First-principles data

B2 CuPd (Pm-3m), +1% strain applied along the [110] axis by DFT (r2SCAN) => ⟨vF⟩ 4.213 10⁵ m/s, direction-averaged Drude plasma frequency 5.934 eV, directionally averaged resistivity–mean free path product 10.22 10⁻¹⁶ Ω m², E_strain 0.546 meV atom⁻¹, uniaxial stress σ (positive in tension) 1.340 GPa
Mo3Ta (P4/mmm) by DFT (PBEsol) => ⟨vF⟩ 6.817 10⁵ m/s, Voigt–Reuss–Hill shear modulus 116.4 GPa, VRH Young's modulus 304.5 GPa, C11 464.4 GPa, C12 165.6 GPa, C13 164.3 GPa
CsCl-type MgPd (Pm-3m) by DFT (PBEsol) (remark: doubtful) => ⟨vF⟩ 6.105 10⁵ m/s
CsCl-type AgLi by DFT (PBEsol) (remark: doubtful) => ⟨vF⟩ 8.735 10⁵ m/s
Ga2Ni (P-3m1) by DFT (LDA) (remark: doubtful) => ⟨vF⟩ 6.389 10⁵ m/s
Ag2TaTi (P-6m2) by DFT (PBEsol) (remark: doubtful) => ⟨vF⟩ 2.931 10⁵ m/s
MoTaTi (P3m1), constrained to the TaWMo lattice by DFT (PBEsol) (remark: doubtful) => ⟨vF⟩ 3.178 10⁵ m/s
L12 trinickel silicide by DFT (PBEsol) => ⟨vF⟩ 1.497 10⁵ m/s, Voigt–Reuss–Hill shear modulus 118.0 GPa, VRH Young's modulus 303.9 GPa, C11 351.6 GPa, C12 182.4 GPa, C44 147.4 GPa; vs observed: Young's modulus = 139.3 GPa
silver (Ag) (Fm-3m) by DFT (LDA) => ⟨vF⟩ 14.11 10⁵ m/s
In3La (Pm-3m), +4.5% strain applied along the [110] axis by DFT (LDA) (remark: doubtful) => ⟨vF⟩ 6.072 10⁵ m/s
CoTi2 (Fm-3m) by DFT (PBE) (remark: doubtful) => ⟨vF⟩ 2.743 10⁵ m/s
HfN2Zr (P-6m2) by DFT (PBEsol) (remark: doubtful) => ⟨vF⟩ 4.767 10⁵ m/s
AuCu3-type YIn3 (Pm-3m), -3% biaxial strain in the (001) plane by DFT (LDA) (remark: doubtful) => ⟨vF⟩ 6.829 10⁵ m/s
alpha-Ta2C (P-3m1) by DFT (r2SCAN) (remark: doubtful) => ⟨vF⟩ 4.537 10⁵ m/s
barium monogermanide (BaGe) (Cmcm) by DFT (PBEsol) (remark: doubtful) => ⟨vF⟩ 3.185 10⁵ m/s
Au2CuIn (P3m1), constrained to the Au2AgIn lattice by DFT (r2SCAN) => ⟨vF⟩ 10.27 10⁵ m/s